Crystal, Symmetry, Functional, Result
AcSbO2Se, Cmcm, r2SCAN, field gradient Vzz (O) 5.85 ×10²¹ V/m²; field gradient's asymmetry (O) 0.79; quadrupole coupling size (O) 3.62 MHz; highest NQR line (O) 0.992 MHz; field gradient Vzz (Se) -1.79 ×10²¹ V/m²; field gradient's asymmetry (Se) 0.22
Cl6 Co1 Mn1 Rb1, "P1, triclinic", r2SCAN+U+rVV10, field gradient Vzz (Rb) -3.70 ×10²¹ V/m²; field gradient's asymmetry (Rb) 0.19; quadrupole coupling size (Rb) 11.9 MHz; highest NQR line (Rb) 6.01 MHz; field gradient Vzz (Co) 8.19 ×10²¹ V/m²; field gradient's asymmetry (Co) 0.53